- fluorinated monoclinic HfO2(-111), with 18.3 F per nm², surface Hf atom (bonded to 4 F and O, and to C of the adsorbate; 0.2 Å below the adsorbate-free surface's top heavy atom) beside reacted InMe3 (split into C2H6In (on F) and CH3 (on Hf)), coverage 0.76 per nm²: PBEsol ΔSCF on r²SCAN+rVV10 geometries (remark: its lab check passed, but had no case like this; the surface is metastable, as it has a lower form; other products may be lower; less sure for a transition metal in a compound) Hf 4f7/2 BE shift from the substrate signal 0.65 eV
- α-cristobalite SiO2(101) with 4.9 single silanols per nm², Hf atom (in ClH2HfO2; bonded to 2 O and Cl, and to 2 O of the surface) of the adsorbed product of the step O-HfCl2(OH)* + H2O → O-HfCl(OH)2* + HCl (earlier: HfCl4 binds at O-H and loses Cl as HCl, then H2O replaces the grafted group's Cl with OH, releasing HCl), coverage 0.61 per nm²: r²SCAN ΔSCF on r²SCAN+rVV10 geometries (remark: not checked against measurements; the product may have lower forms; less sure for a transition metal in a compound) XPS chemical shift of Hf 4f7/2 vs. Hf bonded to 4 Cl in HfCl4(g) -1.15 eV, Hf 4f7/2 CLS in the initial-state approximation, relative to Hf bonded to 4 Cl in an isolated HfCl4 molecule -0.92 eV, final-state contribution to the Hf 4f7/2 core-level shift relative to Hf bonded to 4 Cl in gas-phase HfCl4 -0.23 eV
- bare α-Al2O3(0001), Hf atom (bonded to 4 I, and to 3 O of the surface) of intact adsorbed HfI4, coverage 0.73 per nm²: r²SCAN ΔSCF on r²SCAN+rVV10 geometries (remark: not checked against measurements; at best metastable, as a reacted form is lower; less sure for a transition metal in a compound) XPS chemical shift of Hf 4f7/2 vs. Hf bonded to 4 I in HfI4(g) -0.82 eV, Hf 4f7/2 CLS in the initial-state approximation, relative to Hf bonded to 4 I in an isolated HfI4 molecule -0.11 eV, final-state contribution to the Hf 4f7/2 core-level shift relative to Hf bonded to 4 I in gas-phase HfI4 -0.71 eV